RhZn, (110) slab, ca. 10 Å thick, outermost rhodium exchanged for silver
functional: r2SCAN
computed energy gap: 0.0 eV

AlMoPd6 (P4/mmm, no. 123), neutral aluminum monovacancy (V_{Al}), supercell size: 32 atoms
functional: OFR2
average DOS within approximately ±0.4 eV of the Fermi level: 0.638 states/eV per atom
spin polarization near E_F: 9.77 %
total spin magnetic moment of the cell: 1.409 Bohr magnetons
largest on-site spin moment: 0.382 Bohr magnetons

TiPdNiAl (F-43m)
functional: EAM (force field)
lowest zone-center optical phonon frequency (negative if imaginary): 139.4 cm⁻¹

(10-10)-oriented InMg5 surface (R32, no. 155), 4.7 Å slab
functional: r2SCAN
vacuum work function: 3.7 eV

B2CaF8 (C2/m, no. 12)
functional: N12-SX
computed energy gap: 10.5 eV

Mg2Rh2Si (P4/mbm, no. 127), neutral rhodium monovacancy (V_{Rh}), 40-atom host supercell, chemical potentials taken from the elemental phases
functional: r2SCAN
formation energy: 2.2 eV

Ag2MgZn (Fm-3m, no. 225), lithium substitutional on magnesium (Li_{Mg}), 1 out of 8
functional: PBEsol
remark: doubtful
substitution energy: 0.0 eV

kesterite Cu2Se4SnZn (I-4, no. 82), tungsten substitutional on tin (W_{Sn}), 1 out of 5
functional: SCAN+rVV10
total spin magnetic moment of the cell: 2 Bohr magnetons
largest on-site spin moment: 1.357 Bohr magnetons

Zr6PdSn2 (P31m), neutral Sn vacancy, 27-atom cell
functional: HSE06
average DOS within approximately ±0.4 eV of the Fermi level: 0.740 states/eV per atom

La2O7Si2 (P1, no. 1), phosphorus substitutional on oxygen (P_{O}) (site 1 of 14), 1 out of 28
functional: SevenNet-l3i5+D3(BJ) (machine-learned potential)
substitution energy: 6.3 eV

Ti5Sn3 (P63/mcm), Ta substituting for Ti (15-fold site), 1 in 20
functional: HSE03
average DOS within approximately ±0.4 eV of the Fermi level: 0.630 states/eV per atom

(110)-oriented FeTi4 surface (I4/m, no. 87), 15.0 Å slab
functional: EAM (force field)
surface energy: 1.5 J/m2

α-Al2O3 (R-3c), P substituting for Al, 1 in 16
functional: r2SCAN
substitution energy: 7.9 eV

Si3C (Cmcm), (001) surface, 6.6 Å film
functional: PBEsol
computed energy gap: 0.0 eV

B2BaCo2 (I4/mmm, no. 139), neutral carbon at an interstitial site (C_{i}), supercell size: 25 atoms
functional: r2SCAN+rVV10
average DOS within approximately ±0.4 eV of the Fermi level: 0.433 states/eV per atom

Np4O4IBr3 (I4mm)
functional: rev-vdW-DF2
ρ_calc: 8.949 g cm⁻³
⟨d_NN⟩: 2.604 angstrom
a: 5.560 angstrom
unit-cell edge length c: 16.55 angstrom
average distance from I to its 17 nearest neighbors: 3.678 angstrom
average distance from Br to its 17 nearest neighbors: 3.611 angstrom

D03 Mg3Y (Fm-3m, no. 225), neutral yttrium monovacancy (V_{Y}), supercell size: 32 atoms
functional: LDA
average DOS within approximately ±0.4 eV of the Fermi level: 0.531 states/eV per atom

Cu3GaTa2 (P2/m, no. 10)
functional: r2SCAN
average DOS within approximately ±0.4 eV of the Fermi level: 0.709 states/eV per atom

MgZrRh (Pnma), (001) surface, 4.1 Å film
functional: PBEsol+DMFT
largest paramagnetic-state d-shell local moment at long times: 0.043 Bohr magnetons
largest instantaneous d-shell moment m_inst: 1.179 Bohr magnetons
QP mass enhancement: 1.018

CaF8HfLi2 (I-4, no. 82), oxygen substitutional on fluorine (O_{F}) (next to 1 Hf and 1 Li), 1 out of 32
functional: HSE06
substitution energy: 3.9 eV

CrIn2Se4 (Imma), neutral Cr-on-In antisite (6-fold site), 28-atom cell
functional: r2SCAN+rVV10
average DOS within approximately ±0.4 eV of the Fermi level: 0.310 states/eV per atom
spin polarization near E_F: 52.49 %
total spin magnetic moment of the cell: 18.11 Bohr magnetons
largest on-site spin moment: 3.505 Bohr magnetons

CaMgY2, (110) slab, around 8 Å in thickness, indices relative to the ordered structure's axes
functional: HSE06
average DOS within approximately ±0.2 eV of the Fermi level: 0.910 states/eV per atom

(110)-oriented CoNi4 surface (I4/m, no. 87), 3.9 Å slab
functional: r2SCAN+rVV10
remark: doubtful: it includes the strain energy of another functional's geometry
surface energy: 3.0 J/m2

La2OS2 (Cmc21)
functional: r2SCAN
hole eff. mass (directional harmonic avg.): 1.377 mₑ

Fe2CoNi9 (P4/mmm), Mn substituting for Co, 1 in 4
functional: MACE-MPA-0 (machine-learned potential)
substitution energy: -0.6 eV

NiCuTe, (001) film, about 12 Å thick (on the ordered crystal's own axes), with Fe for the outermost Cu
functional: LDA
average DOS within approximately ±0.2 eV of the Fermi level: 0.804 states/eV per atom
spin polarization near E_F: -36.95 %
largest on-site spin moment: 2.869 Bohr magnetons

F3HMgRb2, (100) slab, approximately 10 Å in thickness, {100}-oriented in the parent tetragonal frame, thallium in place of the outermost rubidium
functional: PBEsol
ionization potential (IP): 5.1 eV

CaPd6Cu6 (C2/m), neutral Pd vacancy (site 1 of 3), 26-atom cell
functional: r2SCAN
average DOS within approximately ±0.4 eV of the Fermi level: 0.339 states/eV per atom

Au4Ba3Sr (Im-3m, no. 229), neutral barium monovacancy (V_{Ba}), 32-atom host supercell, chemical potentials taken from the elemental phases
functional: HSE06
remark: doubtful: it includes the strain energy of another functional's geometry
formation energy: 1.5 eV

Cl6Cu2Sn, neutral tin monovacancy (V_{Sn}) in a sheet, supercell size: 36 atoms
functional: HSE06
remark: doubtful
computed largest gap near E_F: 1.023 eV

Ga3La2Rh4Zn (P-4m2, no. 115)
functional: r2SCAN
a: 4.321 angstrom
unit-cell edge length c: 10.04 angstrom

(110)-oriented TiZn5Zr4 surface (P4/mmm, no. 123), 9.2 Å slab
functional: r2SCAN
⟨d_NN⟩: 2.802 angstrom
slab thickness between the outermost nuclei: 7.102 angstrom
minimum atomic pair distance r_min: 2.642 angstrom